Relaxed structures from a DFT study of an extra C atom in amorphous Ru70Ta30

They can include metastable forms, forms that only their symmetry keeps from distorting, and reference structures, such as a clean host or a free molecule. Many lattices were held, and may come from another functional. Learned potentials proposed many of the starting structures, and made any amorphous part.

A cell of the glass with one added C atom (1 C, 70 Ru and 30 Ta atoms), relaxed in r2SCAN:
101
Lattice="11.5309 -0.0027 -0.241 -0.001 11.5664 0.2588 -0.2352 0.2482 11.3906" pbc="T T T"
Ru 6.339 1.165 0.409
Ru 1.963 0.439 0.567
Ru 10.338 4.503 0.789
Ru 4.192 5.202 0.773
Ru 2.765 2.957 0.906
Ru 3.757 9.542 0.959
Ta 5.444 7.739 1.308
Ru 11.15 0.105 1.446
Ru 8.426 11.431 1.403
Ta 1.077 9.435 1.489
Ta 7.84 2.832 1.735
Ru 6.656 5.335 1.675
Ta 8.971 6.738 1.651
Ru 0.005 6.961 1.697
Ru 5.183 3.034 1.846
Ru 4.071 0.664 1.936
Ru 2.659 6.981 1.997
Ru 7.632 8.843 2.094
Ru 10.466 2.412 2.267
Ru 10.268 9.298 2.439
Ta 5.957 10.591 2.461
Ru 0.903 4.523 2.603
C 10.64 5.483 2.726
Ta 1.601 1.991 2.861
Ru 3.36 4.375 3.106
Ru 8.83 4.572 3.239
Ru 9.21 0.143 3.48
Ru 6.481 1.181 3.464
Ta 3.517 8.983 3.517
Ru 2.006 11.101 3.51
Ta 4.761 6.28 3.666
Ru 7.468 6.649 3.884
Ru 6.274 3.944 3.983
Ru 1.015 8.357 4.019
Ru 4.111 2.153 4.129
Ru 5.901 8.65 4.333
Ta 10.259 7.054 4.378
Ru 8.578 9.056 4.416
Ta 10.927 3.856 4.502
Ru 0.009 1.281 4.634
Ta 1.758 5.99 4.607
Ta 11.107 10.258 4.736
Ta 8.334 2.301 4.786
Ru 4.526 11.132 4.766
Ru 1.866 3.51 5.298
Ru 2.441 0.856 5.665
Ta 4.287 4.23 5.732
Ru 3.43 7.481 5.792
Ta 7.44 10.887 5.776
Ru 8.653 5.515 5.886
Ru 2.297 9.918 5.909
Ru 5.989 6.061 6.004
Ru 9.943 0.652 6.2
Ta 5.337 1.4 6.266
Ru 7.438 8.11 6.535
Ru 6.887 3.706 6.697
Ru -0.114 5.305 6.749
Ta 0.608 8.002 6.724
Ru 9.812 9.372 6.754
Ta 4.923 9.525 6.832
Ru 9.501 3.304 6.937
Ru 0.518 2.113 7.029
Ru 7.698 1.175 7.371
Ru 3.127 2.585 7.499
Ta 2.593 5.631 7.57
Ru 9.812 7.005 7.625
Ta 0.713 11.04 7.801
Ru 5.006 7.277 8.061
Ru 3.34 11.416 8.166
Ru 5.026 4.629 8.393
Ta 7.541 6.052 8.414
Ru 2.419 8.57 8.367
Ru 9.5 10.988 8.668
Ru 5.857 11.054 8.662
Ta 10.452 1.886 8.848
Ru 0.957 3.897 8.787
Ta 7.611 9.207 8.755
Ru 5.349 1.986 9.047
Ru 0.601 6.522 9.012
Ta 7.712 3.197 9.111
Ru 11.244 9.087 9.139
Ru 1.675 1.408 9.399
Ru 10.19 4.568 9.546
Ru 7.832 0.521 9.88
Ru 3.227 6.456 9.893
Ta 3.222 3.665 9.96
Ta 4.461 9.029 9.957
Ru 1.88 10.419 10.216
Ta 9.986 7.075 10.309
Ru 5.633 6.399 10.463
Ta 4.043 0.464 10.574
Ru 11.178 11.456 10.625
Ru 5.746 3.823 10.925
Ru 7.932 5.128 10.884
Ru 7.51 7.875 10.973
Ru 1.564 7.99 10.983
Ru 9.081 2.417 11.153
Ta 9.302 9.84 11.326
Ru 6.343 10.356 11.267
Ru 0.082 2.671 11.375
Ta 1.007 5.345 11.356

A cell of the glass after its guest was taken out (70 Ru and 30 Ta atoms), relaxed in r2SCAN:
100
Lattice="11.5309 -0.0027 -0.241 -0.001 11.5664 0.2588 -0.2352 0.2482 11.3906" pbc="T T T"
Ta 1.352 5.042 0.183
Ru 6.36 1.151 0.444
Ru 1.949 0.367 0.61
Ru 10.431 4.457 0.65
Ru 3.034 2.679 0.696
Ru 4.201 5.163 0.744
Ru 3.73 9.58 0.973
Ta 5.303 7.703 1.244
Ru 11.467 7.1 1.423
Ru 8.451 11.349 1.379
Ru 11.124 0.111 1.46
Ta 9.063 6.647 1.611
Ta 1.088 9.498 1.577
Ta 7.873 2.862 1.702
Ru 6.688 5.336 1.667
Ru 5.225 3.073 1.925
Ru 4.139 0.616 1.953
Ru 2.598 7.006 2.015
Ru 7.595 8.698 2.044
Ru 10.486 2.453 2.28
Ru 10.224 9.301 2.454
Ta 6.014 10.525 2.478
Ta 1.538 2.257 2.716
Ru 3.075 4.412 2.939
Ru 0.347 4.805 2.927
Ru 9 4.578 3.201
Ru 6.457 1.194 3.432
Ru 9.202 0.174 3.466
Ta 3.511 8.997 3.548
Ru 2.06 11.273 3.529
Ta 4.75 6.177 3.568
Ru 7.483 6.611 3.862
Ru 6.396 3.992 4.038
Ru 4.046 2.187 4.078
Ru 1.008 8.372 4.05
Ru 5.888 8.56 4.339
Ta 10.254 6.993 4.44
Ru 8.536 9.055 4.373
Ru 0.07 1.259 4.614
Ta 1.734 6.005 4.629
Ta 11.097 10.275 4.718
Ta 8.256 2.273 4.787
Ta 10.826 3.742 4.76
Ru 4.555 11.135 4.756
Ru 1.807 3.518 5.274
Ta 4.21 4.239 5.627
Ru 2.455 0.868 5.686
Ru 3.448 7.467 5.79
Ta 7.448 10.864 5.79
Ru 8.644 5.487 5.855
Ru 5.952 6.061 5.935
Ru 2.296 9.941 5.9
Ru 9.929 0.69 6.168
Ta 5.307 1.434 6.248
Ru 7.461 8.08 6.539
Ru 6.816 3.64 6.724
Ta 0.6 8.004 6.741
Ru 9.819 9.401 6.716
Ta 4.899 9.52 6.801
Ru -0.137 5.257 6.931
Ru 9.416 3.289 7.045
Ru 0.539 2.108 7.071
Ru 7.672 1.163 7.373
Ru 3.137 2.631 7.486
Ta 2.613 5.681 7.59
Ru 9.826 7.029 7.611
Ta 0.699 11.05 7.784
Ru 5.07 7.298 8.061
Ru 3.322 11.431 8.165
Ru 5.045 4.672 8.292
Ru 2.424 8.597 8.344
Ta 7.597 5.983 8.369
Ru 9.494 11 8.644
Ta 7.61 9.181 8.745
Ru 5.828 11.042 8.666
Ta 10.492 1.878 8.869
Ru 1.011 3.9 8.883
Ru 5.365 1.988 9.007
Ru 0.647 6.523 9.104
Ru 11.234 9.099 9.116
Ta 7.728 3.118 9.201
Ru 10.188 4.69 9.349
Ru 1.738 1.477 9.494
Ru 7.83 0.455 9.884
Ta 3.328 3.765 9.894
Ru 3.262 6.554 9.925
Ta 4.454 9.082 9.913
Ru 1.88 10.431 10.216
Ta 10.018 7.083 10.295
Ru 5.692 6.342 10.413
Ta 4.051 0.506 10.581
Ru 11.157 11.436 10.622
Ru 5.765 3.804 10.947
Ru 8.008 5.081 10.889
Ru 7.488 7.83 10.969
Ru 1.533 8.034 11.019
Ru 9.157 2.288 11.196
Ta 9.313 9.781 11.316
Ru 6.337 10.313 11.27
Ru 0.162 2.715 11.352

A cell of the glass with one added C atom (1 C, 70 Ru and 30 Ta atoms), relaxed in r2SCAN:
101
Lattice="11.5309 -0.0027 -0.241 -0.001 11.5664 0.2588 -0.2352 0.2482 11.3906" pbc="T T T"
Ru 9.433 1.977 -0.147
Ta 1.353 5.089 0.168
Ru 6.391 1.137 0.463
Ru 1.951 0.385 0.605
Ru 10.461 4.446 0.635
Ru 3.026 2.704 0.717
Ru 4.213 5.195 0.752
Ru 3.731 9.609 1.01
Ta 5.31 7.725 1.275
Ru 11.455 7.139 1.376
Ru 8.483 11.299 1.36
Ru 11.127 0.134 1.484
Ta 1.084 9.509 1.539
Ta 9.063 6.642 1.645
Ta 7.875 2.853 1.695
Ru 6.7 5.323 1.66
Ru 4.147 0.641 1.949
Ru 5.228 3.094 1.935
Ru 2.588 6.998 2.032
Ru 7.61 8.723 2.064
Ru 10.485 2.478 2.298
Ru 10.235 9.313 2.459
Ta 6.012 10.537 2.481
Ta 1.527 2.272 2.714
Ru 3.057 4.417 2.933
Ru 0.318 4.855 2.942
Ru 8.986 4.579 3.223
Ru 6.449 1.205 3.44
Ru 9.172 0.158 3.463
Ru 2.054 11.295 3.521
Ta 4.764 6.161 3.561
Ta 3.508 8.995 3.552
Ru 7.482 6.622 3.873
Ru 1.013 8.397 4.038
Ru 4.043 2.189 4.073
Ru 6.412 3.979 4.051
Ru 5.884 8.57 4.322
Ta 10.275 6.993 4.44
Ru 8.541 9.062 4.393
Ru 0.05 1.284 4.611
Ta 1.744 6.031 4.612
Ta 11.124 10.305 4.694
Ta 8.275 2.263 4.788
Ta 10.813 3.773 4.779
Ru 4.545 11.147 4.752
Ru 1.787 3.537 5.264
Ta 4.192 4.229 5.613
Ru 2.434 0.895 5.677
Ru 3.457 7.467 5.782
Ta 7.408 10.863 5.786
Ru 8.652 5.513 5.866
Ru 5.923 6.034 5.933
Ru 2.284 9.959 5.887
Ru 9.949 0.686 6.185
Ta 5.297 1.433 6.243
Ru 7.425 8.035 6.494
Ru 11.379 5.283 6.706
Ta 0.612 8.009 6.725
Ru 9.807 9.39 6.67
Ru 6.786 3.605 6.754
Ta 4.877 9.543 6.807
Ru 0.52 2.146 7.069
Ru 9.384 3.32 7.074
Ru 7.69 1.155 7.368
Ru 3.123 2.644 7.479
Ta 2.595 5.668 7.57
Ru 9.79 7.076 7.652
Ta 0.72 11.082 7.76
Ru 5.088 7.298 8.049
Ru 3.356 11.447 8.153
Ru 5.022 4.681 8.292
Ru 2.488 8.583 8.306
Ta 7.587 5.874 8.358
Ru 9.466 10.921 8.599
Ru 5.872 11.073 8.637
Ta 7.385 9.008 8.782
Ta 10.466 1.844 8.858
Ru 0.999 3.901 8.894
Ru 5.332 2.012 8.98
Ru 0.671 6.521 9.132
C 9.531 8.892 9.058
Ta 7.723 3.041 9.263
Ru 10.183 4.71 9.296
Ru -0.053 9.105 9.307
Ru 1.709 1.464 9.462
Ru 7.88 0.41 9.881
Ta 3.307 3.758 9.909
Ru 3.289 6.54 9.9
Ta 4.423 9.114 9.928
Ru 1.967 10.479 10.221
Ta 10 7.034 10.318
Ru 5.688 6.291 10.381
Ta 4.072 0.544 10.596
Ru 11.159 11.473 10.654
Ru 5.747 3.791 10.946
Ru 8.032 5.043 10.901
Ru 1.628 8.062 11.009
Ru 7.388 7.765 11.082
Ru 0.17 2.718 11.335
Ta 9.326 9.715 11.296
Ru 6.343 10.297 11.263

A cell of the glass with one added C atom (1 C, 70 Ru and 30 Ta atoms), relaxed in r2SCAN:
101
Lattice="11.5488 0.2423 -0.2556 0.2432 11.6924 0.1733 -0.2446 0.166 11.2728" pbc="T T T"
Ru 10.246 3.714 0.153
Ta 3.992 10.57 0.3
Ru 5.794 0.86 0.374
Ru 8.387 0.336 0.544
Ta 9.679 6.451 0.493
Ta 0.807 7.451 0.83
Ta 9.884 9.671 0.845
Ru 4.953 8.084 0.905
Ru 11.064 0.933 1.058
Ru 1.278 2.617 1.066
Ru 7.674 4.799 1.101
Ru 7.687 7.88 1.454
Ru 2.245 11.664 1.725
Ru 3.353 4.197 1.868
Ru 3.05 6.728 1.857
Ru 6.174 10.179 1.965
Ru 8.681 2.491 2.134
Ta 5.844 2.83 2.058
Ru 0.622 5.07 2.067
Ta 5.615 5.871 2.321
Ru 4.274 0.301 2.598
Ru 10.416 7.647 2.636
Ru 0.699 9.617 2.613
Ru 9.678 4.915 2.683
Ru 7.076 0.507 2.869
Ta 11.232 2.897 3.028
Ta 3.584 9.365 3.018
C 10.418 9.713 3.097
Ru 9.889 11.786 3.16
Ta 2.925 2.345 3.372
Ru 5.985 8.089 3.548
Ta 8.307 9.53 3.474
Ta 1.356 7.29 3.71
Ru 7.407 4.306 3.861
Ru 8.33 6.721 4.007
Ru 4.735 4.338 4.145
Ta 1.296 11.6 4.155
Ru 2.099 4.576 4.363
Ru 3.819 6.822 4.371
Ru 5.409 1.848 4.468
Ru 11.221 5.686 4.567
Ta 8.102 2.017 4.736
Ta 5.793 10.727 4.902
Ru 10.926 10.143 4.994
Ru 3.353 0.464 5.269
Ru 2.456 9.258 5.331
Ru 10.475 0.997 5.38
Ru 1.233 2.14 5.426
Ru 10.066 7.839 5.395
Ru 6.214 6.199 5.481
Ru 8.398 11.143 5.509
Ta 10.455 3.633 5.827
Ru 7.456 8.592 5.807
Ru 4.891 8.493 5.864
Ru 1.611 6.752 6.142
Ru 6.133 3.561 6.225
Ru 3.607 3.055 6.386
Ru 8.33 4.855 6.375
Ta 3.822 5.646 6.729
Ru 1.432 11.231 6.683
Ru 5.955 0.809 6.832
Ru 1.19 4.196 7.063
Ru 10.96 6.356 7.206
Ru 4.118 10.582 7.241
Ru 0.575 8.763 7.32
Ru 9.522 9.513 7.334
Ta 8.896 0.695 7.437
Ta 8.51 7.001 7.653
Ru 3.196 8.19 7.771
Ru 0.014 1.712 7.874
Ru 5.994 7.555 7.913
Ta 6.916 10.172 7.949
Ta 2.584 1.465 8.012
Ru 7.883 2.887 8.003
Ru 10.165 4.142 8.315
Ta 6.14 5.028 8.368
Ru 11.339 11.289 8.401
Ru 5.256 2.594 8.637
Ta 1.591 6.419 8.803
Ru 3.259 4.112 8.902
Ta 2.168 10.217 9.09
Ru 6.94 0.715 9.382
Ta 10.93 8.611 9.39
Ru 4.639 11.862 9.486
Ru 4.836 9.114 9.59
Ru 8.311 5.25 9.694
Ru 4.137 6.486 9.717
Ta 0.809 3.434 9.765
Ru 9.257 10.8 9.803
Ru 11.033 6.02 9.942
Ru 8.325 8.312 9.866
Ta 9.975 1.675 10.064
Ru 1.121 0.833 10.301
Ru 2.495 8.246 10.65
Ta 7.35 2.967 10.707
Ta 6.41 6.792 10.729
Ta 6.743 10.123 10.931
Ru 5.021 4.218 10.951
Ta 3.317 2.328 11.115
Ru 2.093 5.343 11.073
Ru 0.381 10.244 11.272

A cell of the glass after its guest was taken out (70 Ru and 30 Ta atoms), relaxed in r2SCAN:
100
Lattice="11.5488 0.2423 -0.2556 0.2432 11.6924 0.1733 -0.2446 0.166 11.2728" pbc="T T T"
Ru 10.258 3.71 0.168
Ta 4.011 10.575 0.295
Ru 5.801 0.885 0.366
Ta 9.676 6.445 0.495
Ru 8.366 0.331 0.558
Ta 0.803 7.505 0.895
Ru 4.944 8.081 0.902
Ta 9.934 9.686 0.914
Ru 11.062 0.904 1.086
Ru 1.276 2.611 1.069
Ru 7.659 4.79 1.108
Ru 7.69 7.884 1.467
Ru 2.254 11.677 1.726
Ru 3.344 4.209 1.873
Ru 3.033 6.739 1.88
Ta 5.835 2.846 2.048
Ru 0.641 5.096 2.05
Ru 6.209 10.185 1.959
Ru 8.705 2.474 2.146
Ta 5.613 5.891 2.339
Ru 4.277 0.316 2.579
Ru 10.369 7.643 2.644
Ru 9.678 4.915 2.672
Ru 0.655 9.685 2.694
Ru 7.063 0.517 2.872
Ta 11.246 2.929 3.027
Ta 3.524 9.382 2.99
Ru 9.872 11.755 3.151
Ta 2.929 2.354 3.383
Ru 5.991 8.126 3.538
Ta 8.453 9.555 3.454
Ta 1.256 7.358 3.746
Ru 7.393 4.279 3.851
Ru 8.285 6.716 3.967
Ta 1.26 11.641 4.14
Ru 4.712 4.355 4.156
Ru 2.065 4.593 4.363
Ru 3.787 6.859 4.36
Ru 5.408 1.867 4.461
Ru 11.163 5.661 4.616
Ta 8.11 1.984 4.746
Ru 10.96 10.049 4.869
Ta 5.827 10.724 4.871
Ru 3.369 0.442 5.259
Ru 10.063 7.874 5.329
Ru 2.428 9.262 5.325
Ru 10.492 0.916 5.394
Ru 1.22 2.136 5.426
Ru 6.195 6.198 5.461
Ru 8.437 11.109 5.496
Ru 4.89 8.509 5.846
Ru 7.467 8.577 5.78
Ta 10.437 3.565 5.862
Ru 1.596 6.744 6.143
Ru 6.144 3.555 6.223
Ru 8.342 4.864 6.328
Ru 3.603 3.061 6.383
Ta 3.815 5.648 6.709
Ru 1.443 11.234 6.696
Ru 5.997 0.808 6.809
Ru 1.168 4.21 7.057
Ru 10.917 6.401 7.216
Ru 4.134 10.578 7.236
Ru 0.588 8.789 7.332
Ru 9.534 9.455 7.341
Ta 8.9 0.65 7.452
Ta 8.466 6.98 7.657
Ru 3.202 8.184 7.767
Ru 0.004 1.696 7.894
Ru 5.976 7.565 7.892
Ta 6.917 10.158 7.936
Ta 2.575 1.466 8.002
Ru 7.914 2.881 7.983
Ru 10.173 4.173 8.325
Ta 6.146 5.019 8.368
Ru 11.353 11.27 8.43
Ru 5.274 2.591 8.624
Ta 1.588 6.419 8.784
Ru 3.263 4.105 8.893
Ta 2.187 10.213 9.089
Ru 6.953 0.706 9.365
Ta 10.928 8.603 9.42
Ru 4.626 11.866 9.489
Ru 4.842 9.107 9.59
Ru 8.315 5.244 9.707
Ru 4.143 6.486 9.704
Ta 0.81 3.434 9.774
Ru 9.271 10.778 9.836
Ru 8.318 8.305 9.866
Ru 11.063 6.035 9.978
Ta 9.986 1.672 10.081
Ru 1.143 0.825 10.306
Ta 7.362 2.956 10.701
Ta 6.411 6.79 10.736
Ru 2.497 8.25 10.661
Ru 5.015 4.216 10.945
Ta 6.756 10.123 10.924
Ta 3.312 2.329 11.096
Ru 2.115 5.347 11.061
Ru 0.391 10.24 11.301

A cell of the glass with one added C atom (1 C, 70 Ru and 30 Ta atoms), relaxed in r2SCAN:
101
Lattice="11.5488 0.2423 -0.2556 0.2432 11.6924 0.1733 -0.2446 0.166 11.2728" pbc="T T T"
Ru 10.223 3.706 0.127
Ru 5.781 0.884 0.364
Ta 4.076 10.578 0.368
Ta 9.664 6.409 0.473
Ru 8.337 0.29 0.576
Ta 0.77 7.435 0.933
Ru 5.026 8.032 0.917
Ta 9.866 9.652 0.911
Ru 10.953 0.966 1.021
Ru 1.244 2.641 1.038
Ru 7.662 4.76 1.104
C 2.136 9.606 1.212
Ru 1.903 0.067 1.534
Ru 7.732 7.838 1.494
Ru 3.374 4.181 1.864
Ru 3.105 6.681 1.884
Ru 6.36 10.17 1.939
Ta 5.801 2.861 2.043
Ru 8.677 2.453 2.138
Ru 0.631 5.065 2.096
Ta 5.676 5.891 2.399
Ru 4.297 0.229 2.602
Ru 10.38 7.583 2.626
Ru 0.609 9.642 2.616
Ru 9.69 4.872 2.659
Ru 7.033 0.528 2.882
Ta 11.193 2.856 3.018
Ta 3.59 9.409 2.994
Ru 9.892 11.725 3.133
Ta 2.892 2.303 3.326
Ta 8.523 9.52 3.487
Ru 6.022 8.149 3.551
Ta 1.279 7.352 3.762
Ru 7.406 4.261 3.865
Ru 8.354 6.668 4.028
Ta 1.278 11.632 4.131
Ru 4.695 4.346 4.179
Ru 2.089 4.617 4.331
Ru 5.372 1.873 4.438
Ru 3.8 6.877 4.355
Ru 11.176 5.722 4.601
Ta 8.094 1.979 4.767
Ru 11.028 10.136 4.935
Ta 5.857 10.712 4.884
Ru 3.374 0.462 5.272
Ru 10.122 7.93 5.315
Ru 2.441 9.27 5.325
Ru 10.493 0.971 5.36
Ru 1.239 2.154 5.416
Ru 6.213 6.191 5.455
Ru 8.463 11.111 5.481
Ta 10.428 3.628 5.815
Ru 7.485 8.578 5.788
Ru 4.915 8.505 5.863
Ru 6.11 3.537 6.229
Ru 1.617 6.758 6.151
Ru 3.578 3.09 6.402
Ru 8.292 4.826 6.376
Ta 3.813 5.661 6.722
Ru 1.439 11.239 6.703
Ru 6.045 0.819 6.79
Ru 1.156 4.233 7.046
Ru 10.935 6.417 7.215
Ru 4.151 10.598 7.227
Ru 9.545 9.469 7.347
Ta 8.893 0.633 7.441
Ru 0.613 8.793 7.36
Ta 8.503 6.98 7.629
Ru 3.244 8.195 7.754
Ru -0.014 1.712 7.857
Ru 5.989 7.523 7.918
Ta 6.887 10.137 7.92
Ta 2.571 1.481 8
Ru 7.891 2.857 8.003
Ru 10.157 4.173 8.304
Ta 6.106 5.006 8.38
Ru 11.357 11.276 8.425
Ru 5.234 2.583 8.631
Ta 1.588 6.505 8.829
Ru 3.255 4.154 8.903
Ta 2.215 10.21 9.056
Ru 6.927 0.688 9.361
Ta 10.907 8.618 9.444
Ru 4.601 11.856 9.49
Ru 4.822 9.109 9.603
Ta 0.811 3.461 9.733
Ru 8.288 5.236 9.69
Ru 4.088 6.546 9.761
Ru 8.314 8.275 9.847
Ru 9.24 10.77 9.821
Ru 11.041 6.029 9.945
Ta 9.962 1.67 10.02
Ru 1.174 0.863 10.219
Ta 7.352 2.927 10.699
Ta 6.395 6.775 10.748
Ru 5.021 4.205 10.937
Ru 2.474 8.371 10.865
Ta 6.752 10.103 10.874
Ta 3.289 2.316 11.118
Ru 2.082 5.37 11.087
Ru 0.336 10.309 11.248

A cell of the glass with one added C atom (1 C, 70 Ru and 30 Ta atoms), relaxed in r2SCAN:
101
Lattice="11.7576 -0.0769 0.1308 -0.0776 11.8191 0.1253 0.1297 0.1195 10.9667" pbc="T T T"
Ru 9.749 7.589 0.405
Ru 7.568 2.989 0.49
Ru 0.807 7.56 0.54
Ru 11.249 1.378 0.793
Ta 2.424 9.613 0.874
Ru 11.584 4.129 1
Ru 3.743 4.521 1.077
Ru 3.474 7.257 1.135
Ta 8.531 9.744 1.141
Ru 3.482 0.344 1.424
Ru 5.166 10.608 1.375
Ta 1.753 2.529 1.641
Ta 6.164 4.841 1.565
Ru 7.353 0.548 1.675
Ru 8.85 5.157 1.718
Ta 6.221 7.806 1.823
Ru 5.109 2.387 2.003
Ru 0.909 11.549 2.146
Ta 9.661 2.634 2.218
Ru 1.732 5.482 2.166
Ta 11.026 6.286 2.404
Ru 9.92 11.433 2.416
Ta 11.28 9.212 2.469
Ru 8.712 7.808 3.13
Ru 4.22 8.847 3.072
Ru 1.702 7.8 3.2
Ru 6.714 10.07 3.218
Ru 7.451 3.085 3.328
Ru 4.24 6.124 3.408
Ru 2.97 3.749 3.602
Ru 11.771 3.712 3.617
Ru 7.099 5.955 3.633
Ru 3.021 1.043 3.778
Ta 5.827 0.858 3.909
Ta 0.127 1.266 3.891
Ta 2.103 10.25 3.905
Ru 8.49 0.401 4.079
Ru 9.676 5.422 4.313
Ru 5.358 3.957 4.423
Ru 11.035 7.875 4.697
Ru 9.041 9.732 4.665
Ta 1.171 5.749 4.798
Ru 9.531 2.398 4.9
Ta 6.492 8.4 4.987
Ru 4.415 10.608 5.094
Ru 11.455 10.652 5.058
Ta 3.435 7.767 5.532
Ru 1.623 2.88 5.624
Ta 7.866 4.356 5.846
Ru 5.664 6.243 5.788
Ta 4.094 2.219 5.898
Ru 3.349 5.115 5.867
Ru 6.911 10.928 5.878
Ru 8.548 7.191 5.982
Ru 6.857 1.884 6.115
Ru 10.943 3.945 6.091
Ru 2.146 11.677 6.161
Ru 1.223 8.912 6.267
Ru 11.616 1.255 6.569
C 3.142 9.845 6.595
Ta 9.301 11.748 6.715
Ta 11.055 6.57 6.93
Ru 10.218 9.165 6.91
Ru 5.593 4.079 7.123
Ru 4.996 8.633 7.398
Ta 4.909 11.266 7.63
Ru 1.691 6.319 7.67
Ru 9.569 2.36 7.757
Ta 7.606 9.349 7.754
Ta 0.5 4.031 7.934
Ta 0.142 10.919 7.884
Ru 9.247 4.995 7.985
Ta 2.346 1.255 8.145
Ru 3.115 3.762 8.115
Ta 6.907 6.372 8.137
Ru 4.277 6.171 8.184
Ru 7.501 0.402 8.291
Ru 5.043 1.832 8.307
Ru 2.505 10.051 8.528
Ta 7.413 3.174 8.753
Ru 9.391 7.476 8.771
Ru 11.197 1.068 9.2
Ta 0.114 8.381 9.182
Ru 9.464 10.337 9.332
Ru 2.911 7.827 9.554
Ru 5.235 4.206 9.752
Ru 11.261 5.814 9.777
Ru 1.131 2.941 10.001
Ru 4.063 11.543 9.986
Ta 10.018 3.549 10.182
Ru 7.375 8.258 10.198
Ta 2.206 5.401 10.25
Ru 1.752 0.328 10.437
Ru 8.159 5.731 10.397
Ru 4.941 9.083 10.41
Ru 6.89 10.763 10.365
Ta 9.086 0.766 10.594
Ru 3.618 2.415 10.63
Ru 5.478 6.53 10.585
Ta 5.989 1.362 10.695
Ru 11.571 10.369 11.068

A cell of the glass after its guest was taken out (70 Ru and 30 Ta atoms), relaxed in r2SCAN:
100
Lattice="11.7576 -0.0769 0.1308 -0.0776 11.8191 0.1253 0.1297 0.1195 10.9667" pbc="T T T"
Ru 9.763 7.609 0.394
Ru 7.565 2.987 0.49
Ru 0.821 7.572 0.536
Ru 11.269 1.362 0.781
Ta 2.432 9.613 0.881
Ru 11.594 4.123 0.999
Ru 3.731 4.523 1.091
Ru 3.491 7.264 1.145
Ta 8.541 9.743 1.163
Ru 3.493 0.365 1.407
Ru 5.166 10.62 1.401
Ta 1.754 2.544 1.639
Ta 6.156 4.858 1.557
Ru 7.386 0.554 1.664
Ru 8.855 5.118 1.715
Ta 6.168 7.83 1.852
Ru 5.144 2.404 1.985
Ru 0.93 11.548 2.146
Ta 9.671 2.597 2.211
Ru 1.725 5.499 2.173
Ta 11.007 6.285 2.384
Ru 9.944 11.441 2.421
Ta 11.299 9.214 2.482
Ru 8.688 7.802 3.092
Ru 1.684 7.833 3.199
Ru 4.197 8.86 3.158
Ru 6.74 10.074 3.226
Ru 7.487 3.155 3.328
Ru 4.229 6.139 3.427
Ru 0.02 3.789 3.489
Ru 2.963 3.773 3.625
Ru 7.073 5.977 3.629
Ru 2.965 1.099 3.725
Ta 5.881 0.877 3.887
Ta 0.133 1.261 3.89
Ta 2.115 10.268 3.967
Ru 8.524 0.399 4.093
Ru 9.655 5.405 4.299
Ru 5.355 3.951 4.425
Ru 9.025 9.715 4.638
Ru 10.984 7.852 4.683
Ta 1.198 5.802 4.787
Ru 9.534 2.435 4.904
Ta 6.437 8.426 5.025
Ru 4.416 10.83 5.008
Ru 11.43 10.646 5.067
Ru 1.649 2.85 5.631
Ta 3.413 7.833 5.657
Ru 5.676 6.223 5.798
Ta 4.109 2.182 5.888
Ta 7.869 4.374 5.862
Ru 3.351 5.128 5.884
Ru 6.906 10.916 5.907
Ru 8.529 7.193 5.95
Ru 6.878 1.884 6.123
Ru 10.983 3.965 6.087
Ru 1.168 8.788 6.145
Ru 2.103 11.745 6.135
Ru 11.575 1.275 6.557
Ta 9.292 11.746 6.723
Ta 11.026 6.552 6.931
Ru 10.173 9.15 6.901
Ru 5.586 4.061 7.124
Ru 5.094 8.613 7.43
Ta 4.761 11.204 7.527
Ru 1.672 6.28 7.676
Ru 9.562 2.358 7.759
Ta 7.619 9.361 7.791
Ta 0.19 10.89 7.812
Ta 0.483 3.989 7.96
Ru 9.236 4.981 8.003
Ta 2.349 1.227 8.143
Ru 3.116 3.738 8.111
Ta 6.903 6.36 8.146
Ru 4.257 6.156 8.19
Ru 7.497 0.391 8.304
Ru 5.043 1.791 8.296
Ru 2.497 10.062 8.555
Ta 7.404 3.158 8.763
Ru 9.384 7.467 8.777
Ru 11.234 1.056 9.181
Ta 0.119 8.361 9.171
Ru 9.509 10.325 9.341
Ru 2.907 7.854 9.507
Ru 5.233 4.188 9.751
Ru 11.262 5.807 9.792
Ru 1.157 2.923 10.012
Ru 4.082 11.51 9.968
Ta 10.028 3.536 10.189
Ta 2.211 5.413 10.247
Ru 7.37 8.242 10.222
Ru 1.77 0.295 10.429
Ru 8.156 5.727 10.402
Ru 4.95 9.084 10.446
Ru 6.916 10.752 10.399
Ta 9.097 0.768 10.552
Ru 3.629 2.408 10.63
Ru 5.478 6.526 10.577
Ta 5.999 1.343 10.691
Ru 11.585 10.36 11.069
